First-principles data

MgTa2O3N2 (Cmcm) by r2SCAN with independent particles and HSE06's gap, at 589 nm => double refraction at 589 nm (if that is longer than the direct-gap wavelength) 0.536, refractive index at 589 nm (for photon energies below the direct gap) 2.45
Cs3AuPb4 (Pmmn) by DFT-r2SCAN => net spin moment 0.00 μ_B/atom
AlCdSSb (#160) by r2SCAN+rVV10 with independent particles and HSE06's gap, at long wavelengths => long-wavelength birefringence in the independent-particle approximation 0.027, n(0) (IPA) 2.72
Ti2NbC3 (P63/mmc) by DFT-r2SCAN => V/N 10.5 Å³ per atom
BaS2Sn (#31) by DFT-HSE06 => computed electronic band gap 1.38 eV; vs expt.: BaS2Sn (monoclinic, P21/c): band gap 2.4 eV
TbAgSe2 (P212121) by DFT-r2SCAN => r2SCAN-calculated ε_inf 7.77
rock-salt SbY by r2SCAN+rVV10 => formation enthalpy -1.41 eV atom⁻¹; vs expt.: formation enthalpy -50 kcal/mol (NaCl type)
InN2Ta (#122) by DFT-r2SCAN => formation enthalpy -0.56 eV atom⁻¹